DFT results

At the MACE-MPA-0 (machine-learned potential) level, SnZnSSe in R3m, rhombohedral shows a volume of 28.5 Å³/atom.